Computed values

* underdense amorphous InGaZnO₄ of density 5.24 g/cm³, Zn atom (bonded to 4 O; 2.77 Å from the defect) at an O vacancy (charge +2; the missing O was bonded to 1 In and 2 Ga; nearest metals Ga at 2.0 Å, In at 2.6 Å, Zn at 2.8 Å, Ga at 2.8 Å and Ga at 3.2 Å): HSE06 on r2SCAN geometries (remark: such values missed their lab check; a learned potential made the glass; includes a lasting rearrangement of the glass) quadrupole coupling C_Q of ⁶⁷Zn -37.5 MHz
* the aqueous cleavage of the Si-Ge bond of Si(GeH3)(OH)2-GeH3 (a cluster model of SiGe) by OH⁻, 2 further explicit waters, etchant at 1 mol/L, associative path: ωB97M-V/SMD//B3LYP-D4 (remark: this method missed its lab check; the change with temperature is unreliable; ωB97M-V's barriers for Ge and SiGe are far above those from measured etch rates) Gibbs energy barrier at 80 °C (largest rise from the reactants or any minimum reached first) 53.0 kJ/mol, log10 of the Eyring rate per bond in s⁻¹ (80 °C, 1 mol/L of etchant) 5.0
* ferroelectric orthorhombic hafnium oxide, N_O, on the O site with 4 Hf neighbours at a mean 2.18 Å, net spin 1 μB at charge 0 and 0 μB at charge -1, in a metastable form at charge 0: HISS (remark: this method missed its lab check) transition level above valence band (0/-1) 2.22 eV, transition level below conduction band (0/-1) 4.75 eV
* Ba-doped tetragonal (P42/nmc) Hf₀.₂₅Zr₀.₇₅O₂ with Ba on 6.25% of cation sites and compensating vacancies on 3.12% of O sites, stress-free, one quasi-random Zr23Hf7Ba2O62 cell: r2SCAN meta-GGA (remark: not checked against measurements; the tetragonal cell is distorted, and is tetragonal only on average) calculated band gap (counting any defect levels) 4.5 eV
* transformation of surface-bound Mo(NH₂)I₄ into surface-bound Mo(HI)(NH)I₃ on the Mo/N-terminated (001) facet of β-phase Mo₂N: harmonic transition-state theory on r2SCAN+rVV10//rev-vdW-DF2 (remark: the same calculation in rev-vdW-DF2 missed its lab check on barriers; close to its periodic image, so may depend on the cell's size; only an estimate, as no saddle converged) log10 of the forward rate constant in s⁻¹ (200 °C) -4.3, log10 of the forward rate constant in s⁻¹ (300 °C) -0.9, log10 of the forward rate constant in s⁻¹ (400 °C) 1.4
* single Fe adatom on clean NiSi(010) (Pnma setting with b as the shortest axis): transition-state theory on RPBE with r2SCAN+rVV10's prefactor (remark: the same calculation in r2SCAN+rVV10 missed its lab check on barriers; probably depends on the cell's size; functionals disagree on its spin; the thin slab distorts; the surface is metastable, as it has a lower form) rate per path of hopping in the easiest direction (25 °C) 1.2e-05 s⁻¹, rate per path of hopping in the easiest direction (100 °C) 0.043 s⁻¹, rate per path of hopping in the easiest direction (250 °C) 490 s⁻¹, rate per path of hopping in the easiest direction (400 °C) 87000 s⁻¹
* the reaction CF3* → CF2* + F* on Rh(100): optB88-vdW//rev-vdW-DF2 (remark: the same calculation in rev-vdW-DF2 missed its lab check) activation barrier from the adsorbed reactant 0.32 eV
* the reaction CH* → C* + H* on Ir(111) precovered with 3.9 N per nm², 1.03 nm² cell: harmonic transition-state theory on optB88-vdW//rev-vdW-DF2 (remark: the same calculation in rev-vdW-DF2 missed its lab check on clean surfaces' barriers) log10 of the forward rate constant in s⁻¹ (200 °C) 0.2, log10 of the forward rate constant in s⁻¹ (300 °C) 2.5, log10 of the forward rate constant in s⁻¹ (400 °C) 4.1, log10 of the backward rate constant in s⁻¹ (300 °C, per site at unit coverages) 8.3
* gaseous InClI2, name: chlorodiiodoindium: binary-encounter-Bethe (BEB) theory on Hartree-Fock orbitals with an ωB97M-V threshold (remark: this method missed its lab check) peak total electron-impact ionization cross section 16.4 Å²
* zircon-type hafnium silicate, Co_Hf, net spin 4 μB at charge -1 and 3 μB at charge -2: DD-r2SCAN (remark: such values missed their lab check) relaxation energy (charge -1, from the geometry of charge -2) 1.05 eV, Huang Rhys factor (charge -1, from the geometry of charge -2) 23, effective phonon energy (charge -1, along the -1/-2 configuration coordinate) 38 meV, relaxation energy (charge -2, from the geometry of charge -1) 1.07 eV, Huang Rhys factor (charge -2, from the geometry of charge -1) 26, effective phonon energy (charge -2, along the -1/-2 configuration coordinate) 33 meV
* periclase (magnesium oxide), Na_Mg-Na_Mg associate, charge 0, spin 1, about D2h symmetry, nucleus: O with 4 Mg at 2.05 to 2.19 Å and 2 Na at 2.30 Å, with the most spin, mean of 2 alike: HSE06 hybrid DFT (remark: HSE06, which gave the structure, may spread the hole too far) principal ¹⁷O hyperfine value (smallest in size) 34.2 MHz, principal ¹⁷O hyperfine value (middle in size) 34.4 MHz, principal ¹⁷O hyperfine value (largest in size) -118 MHz, core-polarization part of the isotropic ¹⁷O hyperfine coupling 42.7 MHz
* MoO₂Br on the Mo/Si-terminated (110) surface of tetragonal MoSi₂: rev-vdW-DF2 zero-point energy change on adsorption 0.02 eV, net Bader charge on the adsorbate -1.20 e, work function change on adsorption (one adsorbate per 1.25 nm²) 0.38 eV, highest harmonic wavenumber of the adsorbate 691 cm-1
* the transition state of the gas-phase oxidative addition RuCl4 + H2O → RuH(OH)Cl4, triplet path: ωB97X-D3(BJ) (remark: spin-contaminated) O-H distance (breaking bond) 2.00 Å, O-H Mayer bond order (breaking bond) 0.00, Ru-O distance (forming bond) 2.07 Å, Ru-O Mayer bond order (forming bond) 0.73, Ru-H distance (forming bond) 1.55 Å, Ru-H Mayer bond order (forming bond) 0.83
* zinc blende cadmium telluride (#216), Mo_Cd, net spin 2 μB at charge +2 and 3 μB at charge +1: r2SCAN meta-GGA (remark: from an extrapolated curve; such barriers missed their lab check, and real ones can be far lower) classical capture barrier from the configuration-coordinate curves (electron capture at charge +2) 0.28 eV, classical capture barrier from the configuration-coordinate curves (hole capture at charge +1) 0.00 eV
* gas-phase ion-pair formation e⁻ + Te(NHMe)(NEtMe) → Te(NHMe)⁻ + NEtMe⁺ (rearranged) + e⁻: ωB97M-V//ωB97X-D3(BJ) (remark: not checked against measurements) thermochemical threshold energy at 0 K 5.39 eV
* amorphous Ga-Zn mixed oxide with a molar Ga-to-Zn ratio of 5:1, Ga atom (bonded to 4 O; 3.07 Å from the defect) at interstitial H (charge +1; as a hydroxyl; nearest metals Ga at 2.3 Å, Ga at 2.4 Å, Ga at 2.7 Å, Ga at 2.9 Å and Ga at 3.1 Å): HSE06 on r2SCAN geometries (remark: such values missed their lab check; a learned potential made the glass) quadrupole coupling C_Q of ⁷¹Ga 26.4 MHz
* reaction Ti(N(CH3)2)2Cl2* + SiH3* → Ti(N(CH3)2)2Cl* + SiH3Cl* on Si/Ti-terminated Ti5Si3(0001): rev-vdW-DF2 (remark: the program warned about an electronic state; the barrier may be too low, as DFT didn't follow the whole path; the barrier may be far too high, as the path may not begin at the reactant's lowest pose) Ti-Cl distance in the transition state (breaking bond) 3.44 Å, Cl-Si distance in the transition state (forming bond) 2.56 Å, magnitude of the transition state's imaginary frequency (rigid slab) 68 cm-1, net Bader charge on the adsorbate in the transition state -1.22 e, zero-point correction to the forward barrier -0.03 eV
* SrO/BaO superlattice (rock salt, (111) orientation), 3 and 1 cation planes in turn, stress-free, space group R-3m, pseudocubic axes a ≤ b ≤ c, single domain at 0 K and fixed strain: r2SCAN+rVV10 with PBEsol's Born charges and ε∞ (remark: not checked against measurements) permittivity between fields of ±1 MV/cm (normal to the layers) 21.1, polarization induced by 1 MV/cm (normal to the layers) 1.78 μC/cm², energy density stored at 1 MV/cm (normal to the layers) 0.88 J/cm³
* defective SrHfO₃ in the perovskite structure with 1 O vacancy and 1 Hf-site Zn per 8 f.u., lowest arrangement found, stress-free, space group P1, pseudocubic axes a ≤ b ≤ c: DFT-LDA (remark: the same calculation in PBEsol on the r2SCAN+rVV10 structure missed its lab check) optical permittivity along a 4.39, optical permittivity along b 4.42, optical permittivity along c 4.43
* hydrolytic cleavage of the tantalum–oxygen bond of the Ta₂O₅ model compound TaO(OH)₂-OTaO(OH)₂ by H2O in an aqueous medium, 6 further explicit waters, in pure water, hydrolysis: ωB97M-V/SMD//B3LYP-D4 (remark: this method missed its lab check; includes the metal's uptake of water; the metal may hold too few waters; forms with a further bridge, which can be much lower, were left out) electronic energy of the reactant complex relative to the separated reactants -177.1 kJ/mol, electronic energy of the transition state relative to the separated reactants (Ta-O breaks) -108.5 kJ/mol, electronic energy of the product complex relative to the separated reactants -144.6 kJ/mol
* Bi-doped 4H-SiC (P6₃mc, 1.56% of C sites substituted, 7.6×10²⁰ cm⁻³), periodic array of neutral dopants, site beside 4 Si (hexagonal), at the undoped r2SCAN lattice, site symmetry 3m, no spin-orbit coupling: HSE06 on r2SCAN geometries (remark: not checked against measurements; another form is close in energy, and other methods may prefer it) shift on doping of the lowest level into which the conduction band edge splits -0.505 eV, spectral weight of the lowest level into which the conduction band edge splits 19 %, shift on doping of the second-lowest level into which the conduction band edge splits -0.101 eV, spectral weight of the second-lowest level into which the conduction band edge splits 11 %, shift on doping of the third-lowest level into which the conduction band edge splits 0.020 eV, spectral weight of the third-lowest level into which the conduction band edge splits 65 %
* reaction O2* → 2 O* on Al/Cu-terminated θ-CuAl2(101): RPBE//rev-vdW-DF2 (remark: not checked against measurements) reaction energy (each species adsorbed separately) -4.46 eV
* bilayer-stepped 4H-SiC(0001), otherwise H-saturated, reaction CH3* + H* → CH2* + H2(g) (elimination from an adsorbed fragment; the group's H leaves with the other site's H) at two neighbouring atoms of a step's edge (C-CH3 and C-H), 2.62 nm² cell: HSE06-D3(BJ)//r2SCAN+rVV10 with a CCSD(T) cluster correction (remark: not checked against measurements) reaction energy (to the separated products) 4.06 eV, reaction energy (to the adsorbed products, before desorption) 3.98 eV, desorption energy of the gaseous product 0.08 eV
* the gas-phase protolysis InCp + N2H4 → In(NH2NH) + CpH: transition-state theory with Eckart tunneling on r2SCAN-D4//ωB97X-D3(BJ) (remark: the same calculation in ωB97M-V missed its lab check on rates) log10 of the rate constant in cm³ molecule⁻¹ s⁻¹ (100 °C, high-pressure limit) -25.5, log10 of the rate constant in cm³ molecule⁻¹ s⁻¹ (200 °C, high-pressure limit) -23.0, log10 of the rate constant in cm³ molecule⁻¹ s⁻¹ (300 °C, high-pressure limit) -21.3, log10 of the rate constant in cm³ molecule⁻¹ s⁻¹ (400 °C, high-pressure limit) -20.0
* reaction SiH2Cl2* → SiH2Cl* + Cl* on Si-terminated PtSi(011) (axes b < a < c) precovered with 6.3 Cl per nm², 1.58 nm² cell: harmonic transition-state theory on rev-vdW-DF2 (remark: this method missed its lab check on clean surfaces' barriers; the layer rearranges into a higher form than its reference, and a lower one may exist; the surface itself rearranges; the barrier may be too high, as the path starts above the reactants' lowest state) log10 of the backward rate constant in s⁻¹ (300 °C, per site at unit coverages) 0.1
* α-quartz germanium dioxide, V_O-Hf_Ge associate, charge +1, spin 1/2, about C1 symmetry, nucleus: Hf with 5 O at 1.88 to 2.40 Å, part of the defect, 4.49 Å from the atom with the most spin: r2SCAN on HSE06 geometries (remark: this charge is never the stable one; the isotropic part lacks core polarization) isotropic ¹⁷⁷Hf hyperfine coupling a 0.43 MHz, axial ¹⁷⁷Hf hyperfine coupling b (A∥ = a + 2b) 0.01 MHz
* intermediate 2 of the Sn(OH)₂F-OSn(OH)₃ + HF₂⁻ reaction in water (Sn–O scission, cluster model of SnO₂), 3 further explicit waters, etchant at 1 mol/L, a path on which the metal first binds the new group; at this point: with the bond whole and a new group other than water on the metal: ωB97M-V/SMD//B3LYP-D4 Sn-O Wiberg bond order (bond to the leaving group) 0.40, intrinsic atomic orbital charge on the central Sn 2.06 e, intrinsic atomic orbital charge on the leaving O -0.86 e
* P-4m2 phase of Si₃Ge with bismuth substituted for 1.04% of its silicon atoms (3.8×10²⁰ dopants per cm³), ordered alloy, periodic array of neutral dopants, site beside 2 Si and 2 Ge, at the undoped r2SCAN lattice, a competing form, moved to the site beside 4 Si, site symmetry -42m: r2SCAN meta-GGA (remark: not checked against measurements) energy relative to the preferred form with site symmetry mm2 0.14 eV, mean nearest-neighbor distance of Bi 2.624 Å, displacement of Bi from the lattice site 0.00 Å
* amorphous Ga-Zn mixed oxide with a molar Ga-to-Zn ratio of 1:5, O atom (bonded to 1 Ga and 3 Zn; 3.35 Å from the defect) at interstitial H (charge -1; as a hydroxyl; nearest metals Zn at 2.4 Å, Zn at 2.6 Å, Zn at 2.7 Å, Zn at 2.7 Å and Zn at 2.7 Å): r2SCAN meta-GGA (remark: such values missed their lab check; a learned potential made the glass; metals trap two of the electrons, and in HSE06 such forms are almost never as stable as charge +1; includes a lasting rearrangement of the glass; the sign means little, as η is near 1) quadrupole coupling C_Q of ¹⁷O -1.88 MHz, field-gradient asymmetry η 0.91
* YAG garnet, Cr_Al, on the 16a site with 6 O neighbours at a mean 1.92 Å: DD-RSH-CAM (remark: this method missed its lab check on levels) zero phonon line (electron capture at charge +1) 6.12 eV, relaxation energy (electron capture at charge +1) 1.12 eV, mean phonon energy (electron capture at charge +1) 90 meV, lower bound on the Huang Rhys factor (electron capture at charge +1) 12.5, classical barrier to nonradiative capture (electron capture at charge +1) 5.58 eV, emission peak if radiative (electron capture at charge +1) 5.00 eV
* rock salt GaN with Sr on 4.17% of the cation sites and Ge on 4.17% of the cation sites, stress-free, one quasi-random Ga44Sr2Ge2N48 cell: HSE06 on r2SCAN+rVV10 geometries (remark: the same calculation in r2SCAN+rVV10 missed its lab check) energy relative to the wurtzite phase 904.3 meV per formula unit
* gallium aluminum arsenide (Ga₇AlAs₈) (#216), O_As, an ordered alloy, on the 16e site with 1 Al + 3 Ga neighbours at a mean 2.45 Å: r2SCAN with HSE06 band edges (remark: this method missed its lab check on levels) zero phonon line (hole capture at charge -1) 0.86 eV